Calculated properties

Q: What does PBE+D3 give for NaLaSbI [P4/mmm]?
A: The volume is 34 Å³/atom.

Q: What does r2SCAN give for Ga4P3As [Amm2] (at 1.5 GPa)?
A: The volume is 20 Å³/atom.

Q: What does PBEsol give for ordered AlAs0.25Sb0.75 [I-42m] ((001) biaxial strain, ε∥ = +2.4%, ε⊥ = 0)?
A: The mean electron mass is 0.11 m_e.

Q: What does PBE give for Y2O3 [R-3c]?
A: The lattice constant a is 5.804 Å, the lattice constant c is 15.19 Å, the density is 5.078 g/cm³, the mean distance to the nearest neighbour is 2.244 Å, the shortest distance from O to its first shell of neighbours is 2.244 Å and the longest distance from O to its first shell of neighbours is 2.365 Å.
Experiment gives Y2O3 (Ia-3) a density of 5.01 g/cm³ (theoretical density).

Task: estimate the PBE result for GaY5N6 [Cm].
Answer: mean electron mass 0.29 m_e

Task: estimate the r2SCAN result for PbSeTeZn [P3m1].
Answer: energy of formation -0.5 eV/atom

Task: estimate the PW91 result for In3AlP2As2 [Cm] (-1% biaxial strain in the (001) plane).
Answer: calculated smallest direct gap 0.638 eV

Task: estimate the PET-MAD-S 1.6+D3(BJ) (machine-learned potential) result for HgMg2SeTe2 [Imm2].
Answer: volume 31 Å³/atom

Task: estimate the MACE-MPA-0 (machine-learned potential) result for tetragonal ClOY [P4/nmm] (biaxially strained by +1.5% in the (001) plane).
Answer: energy relative to the unstrained cell 2.423 meV/atom and mean in-plane stress, positive in tension 1.498 GPa

Task: estimate the GFN1-xTB (tight binding) result for Ga2InN3 [I-4m2].
Answer: volume 14 Å³/atom

Task: estimate the LDA result for C3Ge2Pb5 [I-4m2] (external pressure of 3 GPa).
Answer: calculated band gap 0.0 eV

Task: estimate the r2SCAN result for LiAlSi [P4/nmm].
Answer: bulk modulus 48 GPa